{"compound": "tetragonal BaMgSbBr", "space_group": "P4/nmm, #129", "method": "DFT (r2SCAN)", "theoretical energy gap [eV]": 1.31}
{"compound": "monoclinic BaZn3O4", "space_group": "P2_1, #4", "method": "DFT (r2SCAN)", "magnetic moment [μB/atom]": 0.00}
{"compound": "monoclinic SrV3NSe4", "space_group": "P2/m, #10", "method": "DFT (r2SCAN)", "remark": "the magnetic order is undecided", "highest magnetic moment on any atom [μ_B]": 1.80, "saturation magnetisation μ_0M_s [T]": 0.12, "absolute DOS spin polarization at EF [%]": 71, "min(E_non-FM) − EFM [meV per magnetic atom]": -11}
{"compound": "trigonal NaCrTe2", "space_group": "P-3m1, #164", "method": "DFT (r2SCAN)", "D_calc [g/cc]": 5.20, "ΔE vs. competing phases [meV per atom]": -48, "atomization energy per atom [eV atom⁻¹]": 3.04}